Simulation summary

crystal, symmetry, system, method, calculated E_g [eV]
lithium chromium sulfide (LiCrS2), C2/m, -, HSE06 hybrid DFT, 2.11
Ta8Co intermetallic, I4/mmm, -1% biaxial strain parallel to (001), HSE06 hybrid DFT, 0.00